Simulation summary

PBEsol predicts that tetragonal Ag2CuIn in I-4m2, #119 has a formation energy of 0.0 eV atom⁻¹.

PET-OMAD-S (machine-learned potential) predicts that monoclinic Mg2Al5 in C2/m, #12 has a formation energy of 0.0 eV atom⁻¹.